When BaK2P2O7 (R32) is calculated with DFT-HSE06, the theoretical direct band gap is 6.32 eV and the bandgap calculated with spin–orbit coupling (SOC) is 6.24 eV.

When Ti2HfSe4 (C2/m) is calculated with DFT-HSE06, the theoretical direct band gap is 0.57 eV.

When CdNa2Se2 (P3m1) is calculated with DFT-HSE06, the theoretical direct band gap is 1.47 eV and the bandgap calculated with spin–orbit coupling (SOC) is 1.39 eV.

When wurtzite BeS is calculated with DFT-HSE06, the theoretical direct band gap is 6.22 eV and the bandgap calculated with spin–orbit coupling (SOC) is 4.62 eV. Experimentally, BeS (F-43m) has a band gap of 5.5 eV.

When Ba6Bi2AsP (P21/c) is calculated with DFT-HSE06, the theoretical direct band gap is 1.19 eV, the bandgap calculated with spin–orbit coupling (SOC) is 1.00 eV and the theoretical spin-orbit-corrected direct band-gap energy is 1.00 eV.

When C15H18O2 (P-1) is calculated with DFT-HSE06, the theoretical direct band gap is 3.52 eV and the bandgap calculated with spin–orbit coupling (SOC) is 3.52 eV.

When Rb4NaCuO2Se (P4/mmm) is calculated with DFT-HSE06, the theoretical direct band gap is 2.30 eV and the bandgap calculated with spin–orbit coupling (SOC) is 2.25 eV.

When CaGa2SnO6 (R3) is calculated with DFT-HSE06, the theoretical direct band gap is 4.08 eV, the bandgap calculated with spin–orbit coupling (SOC) is 3.88 eV and the theoretical spin-orbit-corrected direct band-gap energy is 4.07 eV.